DFT results

1. orthorhombic LiBO2 (lithium metaborate) (Pna2_1), window: 770 1250: DFT-PBEsol (remark: with a line 82% as strong at 834 cm⁻¹) wavenumber of the most intense infrared band in the 770–1250 cm⁻¹ region 885 cm^-1
2. phenakite (beryllium orthosilicate): DFT-r2SCAN wavenumber of the most intense infrared band in the 770–1250 cm⁻¹ region 900 cm^-1, fraction of the full-spectrum IR intensity in the strongest line between 770 and 1250 cm⁻¹ 15 %, integrated intensity of the strongest infrared band in the 770–1250 cm⁻¹ region 887 km/mol per formula unit, volume-normalised total infrared band strength in the range 770–1250 cm⁻¹ 35.40 km/mol per Å³
3. MgAlBO4 (Pnma): DFT-r2SCAN (remark: with a line 81% as strong at 1087 cm⁻¹) wavenumber of the most intense infrared band in the 770–1250 cm⁻¹ region 922 cm^-1
4. monoclinic P2TeO7 (P2_1): r2SCAN+rVV10 wavenumber of the most intense infrared band in the 770–1250 cm⁻¹ region 966 cm^-1, fraction of the full-spectrum IR intensity in the strongest line between 770 and 1250 cm⁻¹ 18 %, integrated intensity of the strongest infrared band in the 770–1250 cm⁻¹ region 2101 km/mol per formula unit, volume-normalised total infrared band strength in the range 770–1250 cm⁻¹ 57.89 km/mol per Å³